First-principles data

AlI₃ on θ-CuAl₂(101), Al/Cu termination was studied in rev-vdW-DF2, where its smallest bond length between Al of the adsorbate and Cu of the surface equals 2.34 Å, its d_min(Al_ads-Al_surf) equals 3.10 Å, its smallest bond length between I of the adsorbate and Al of the surface equals 2.70 Å and its longest Al-I bond length in the adsorbate equals 2.85 Å.

Al(N(CH3)2)Cl adsorbed on Al/Cu-terminated η2-CuAl(001) (axes b < c < a) was studied in rev-vdW-DF2, where its smallest bond length between Al of the adsorbate and Cu of the surface equals 2.56 Å, its d_min(Al_ads-Al_surf) equals 2.67 Å, its smallest bond length between N of the adsorbate and Al of the surface equals 1.99 Å, its d(Al–N) in the adsorbate equals 1.97 Å, its d(C–N) in the adsorbate equals 1.49 Å and its d(Al–Cl) in the adsorbate equals 2.16 Å.